Ag substituting for Fe (site 3 of 3) in MnFe2Pt2Ni (P4/mmm) (1 in 16) was studied in PBEsol (remark: not the ground state), where its mean density of states in a window of roughly ±0.4 eV centred on E<sub>F</sub> equals 1.033 states/eV per atom, its spin polarization P close to the Fermi level equals -29.73 %, its net spin magnetic moment per cell equals 79.23 μB and its maximum local spin moment equals 3.224 μB. Within HSE06, a Sc<sub>Y</sub> center in Zn<sub>3</sub>Au<sub>4</sub>Y (R-3m) (sublattice concentration 1/4) is found to have a mean density of states in a window of roughly ±0.4 eV centred on E<sub>F</sub> of 0.320 states/eV per atom. AgAl (P3m1) was studied in mBEEF, where its mean density of states in a window of roughly ±0.4 eV centred on E<sub>F</sub> equals 0.278 states/eV per atom. A Ga<sub>Sn</sub> center in SnMg<sub>2</sub>SrSi (I4mm) (sublattice concentration 1/5) was studied in optB88-vdW, where its mean density of states in a window of roughly ±0.4 eV centred on E<sub>F</sub> equals 0.287 states/eV per atom. Within r2SCAN+D3(BJ), a neutral Hf vacancy in HfTiSe3Te (Pm) (24-atom cell) (remark: doubtful: the cell, or its vacuum, may be too small for this result) is found to have a mean density of states in a window of roughly ±0.4 eV centred on E<sub>F</sub> of 0.314 states/eV per atom. A Sn<sub>Al</sub> center (site 3 of 3) in Al<sub>5</sub>Ag<sub>4</sub>Ca<sub>2</sub> (Fmmm) (sublattice concentration 1/15) was studied in SG4, where its mean density of states in a window of roughly ±0.4 eV centred on E<sub>F</sub> equals 0.330 states/eV per atom. D022 niobium trialuminide (I4/mmm) was studied in LDA, where its mean density of states in a window of roughly ±0.4 eV centred on E<sub>F</sub> equals 0.180 states/eV per atom. Within WC, Nb<sub>7</sub>C<sub>3</sub>N<sub>4</sub> (P-6m2) is found to have a mean density of states in a window of roughly ±0.4 eV centred on E<sub>F</sub> of 0.462 states/eV per atom. Within SOGGA, Se substituting for O in CaMn3V4O12 (Im-3) (1 in 24) is found to have a mean density of states in a window of roughly ±0.4 eV centred on E<sub>F</sub> of 0.485 states/eV per atom, a spin polarization P close to the Fermi level of 56.32 %, a net spin magnetic moment per cell of 37.86 μB and a maximum local spin moment of 4.239 μB. Within PBEsol, Al<sub>4</sub>Nb<sub>7</sub>TiC<sub>4</sub> (P3m1) is found to have a mean density of states in a window of roughly ±0.4 eV centred on E<sub>F</sub> of 0.373 states/eV per atom, a modulus of rigidity (Hill average) of 118.7 GPa, a Young's modulus E in the Hill approximation of 291.3 GPa, a C11 of 322.5 GPa, a C12 of 95.03 GPa and a C13 of 116.4 GPa. Within N12, Pd<sub>2</sub>Ca<sub>5</sub>Ge (Fmmm) is found to have a mean density of states in a window of roughly ±0.4 eV centred on E<sub>F</sub> of 0.546 states/eV per atom. Within r2SCAN, Cu<sub>6</sub>Pd<sub>6</sub>Ca (C2/m) is found to have a mean density of states in a window of roughly ±0.4 eV centred on E<sub>F</sub> of 0.334 states/eV per atom. A neutral Pt vacancy in Sc2Pt2In (P4/mbm) (30-atom cell) was studied in r2SCAN, where its mean density of states in a window of roughly ±0.4 eV centred on E<sub>F</sub> equals 0.621 states/eV per atom. NbHfN<sub>2</sub> (Pbcm) was studied in PBEsol, where its mean density of states in a window of roughly ±0.4 eV centred on E<sub>F</sub> equals 0.312 states/eV per atom. Within r2SCAN-L, Pd4AgO8 (C2/m) is found to have a mean density of states in a window of roughly ±0.4 eV centred on E<sub>F</sub> of 0.546 states/eV per atom. Within HSE06, a Ga<sub>Au</sub> center in Zn<sub>3</sub>AuBa<sub>2</sub> (Fmmm) (sublattice concentration 1/4) is found to have a mean density of states in a window of roughly ±0.4 eV centred on E<sub>F</sub> of 0.599 states/eV per atom. Within PBEsol, a Pt<sub>Ni</sub>[0] center (next to 4 Ni and 8 Pt) in Ni<sub>3</sub>Pt<sub>4</sub>Mo (C2/m) (32-atom simulation cell) (remark: doubtful: it relaxed to a cell whose proportions differ from the given one's by over 8%) is found to have a mean density of states in a window of roughly ±0.4 eV centred on E<sub>F</sub> of 1.304 states/eV per atom, a spin polarization P close to the Fermi level of -6.89 %, a net spin magnetic moment per cell of 1.822 μB and a maximum local spin moment of 0.260 μB. Within PBEsol, Ta3NbW2Ru2 (Pmm2) is found to have a mean density of states in a window of roughly ±0.4 eV centred on E<sub>F</sub> of 0.565 states/eV per atom. Ca2Ir2InSn3 (Cm) was studied in HSE12, where its mean density of states in a window of roughly ±0.4 eV centred on E<sub>F</sub> equals 0.297 states/eV per atom. Within r2SCAN+SOC, a Zn<sub>Ga</sub> center in GaIr<sub>6</sub>Ru (P4/mmm) (sublattice concentration 1/4) is found to have a mean density of states in a window of roughly ±0.4 eV centred on E<sub>F</sub> of 0.700 states/eV per atom. Within r2SCAN, a v<sub>W</sub>[0] center (site 1 of 4) in W<sub>11</sub>V<sub>5</sub> (P4/mmm) (32-atom simulation cell) is found to have a mean density of states in a window of roughly ±0.4 eV centred on E<sub>F</sub> of 0.639 states/eV per atom. A B<sub>i</sub>[0] center in CuPt<sub>5</sub>Mg<sub>4</sub> (P4/mmm) (40-atom simulation cell) was studied in PBEsol, where its mean density of states in a window of roughly ±0.4 eV centred on E<sub>F</sub> equals 0.233 states/eV per atom. A C<sub>i</sub>[0] center in Si<sub>11</sub>C (P-4m2) (48-atom simulation cell) was studied in LDA, where its mean density of states in a window of roughly ±0.4 eV centred on E<sub>F</sub> equals 0.125 states/eV per atom. Fe5Ir7 (Cmmm) was studied in v2-sregTM (remark: not the ground state), where its mean density of states in a window of roughly ±0.4 eV centred on E<sub>F</sub> equals 1.109 states/eV per atom, its spin polarization P close to the Fermi level equals -3.25 % and its maximum local spin moment equals 2.725 μB. A V<sub>N</sub>[0] center (next to 3 Nb and 3 W) in WNbTiN<sub>3</sub> (P3m1) (24-atom simulation cell) was studied in LDA, where its mean density of states in a window of roughly ±0.4 eV centred on E<sub>F</sub> equals 0.498 states/eV per atom. A V<sub>La</sub>[0] center (6-fold site) in La<sub>8</sub>As<sub>3</sub>P<sub>3</sub>N (R-3m) (30-atom simulation cell) was studied in mTASK, where its mean density of states in a window of roughly ±0.4 eV centred on E<sub>F</sub> equals 0.197 states/eV per atom. A Zn<sub>Si</sub> center in Nb<sub>5</sub>Si<sub>2</sub>P (Fmmm) (sublattice concentration 1/8) was studied in SOGGA11, where its mean density of states in a window of roughly ±0.4 eV centred on E<sub>F</sub> equals 0.481 states/eV per atom. An As<sub>Ge</sub> center in a sheet of GeSbTe<sub>3</sub> (As doping level: 25%) was studied in r2SCAN (remark: doubtful), where its mean density of states in a window of roughly ±0.4 eV centred on E<sub>F</sub> equals 0.433 states/eV per atom. Within HISS, GeSi<sub>5</sub>C<sub>5</sub>Sn (Pm) is found to have a mean density of states in a window of roughly ±0.4 eV centred on E<sub>F</sub> of 0.044 states/eV per atom. A neutral Y-on-Mn antisite in YMn2B2 (I4/mmm) (25-atom cell) was studied in PBEsol, where its mean density of states in a window of roughly ±0.4 eV centred on E<sub>F</sub> equals 0.683 states/eV per atom, its spin polarization P close to the Fermi level equals 10.82 %, its net spin magnetic moment per cell equals 1.998 μB and its maximum local spin moment equals 1.220 μB. Within HSE06, D03 AlCu<sub>3</sub> is found to have a mean density of states in a window of roughly ±0.4 eV centred on E<sub>F</sub> of 0.220 states/eV per atom. A V<sub>Ga</sub>[0] center in Al<sub>2</sub>GaRu<sub>3</sub> (Cmmm) (24-atom simulation cell) was studied in v2-sregTM, where its mean density of states in a window of roughly ±0.4 eV centred on E<sub>F</sub> equals 0.932 states/eV per atom.